Calculated properties

DFT-r2SCAN predicts that Zn-doped Ir Σ5 (310)[001] symmetric tilt grain boundary (fcc) (most stable site, one solute atom per 0.94 nm²) has a shortest Zn-Ir distance from the solute of 2.72 Å, a QTAIM charge of the Zn solute of 0.69 e and a Voronoi volume V<sub>V</sub> of solute Zn of 17.0 Å3.